Computed values

Formula & Symmetry & Functional & Volume [Å³/atom] \\
\hline
Nb2O(PO4)2 & Cmce & DFT (r2SCAN) & 12.6 \\
chromium selenide Cr$_3$Se$_8$ & R-3 & DFT (r2SCAN) & 20.9 \\
indium selenide In$_5$Se & C2/m & DFT (r2SCAN) & 27.6 \\
La3Mo14O30 & P1 & r2SCAN+U & 12.4 \\